According to HSE06, Ba2MnUO6 (Fm-3m, no. 225) has a highest Mn on-site moment magnitude within atom-centered spheres of 4.19 μ_B and a highest U on-site moment magnitude within atom-centered spheres of 0.18 μ_B.
According to r2SCAN, Ni15Cu4Ge (P4/mmm) has a magnetic moment of 0.38 Bohr magnetons per atom.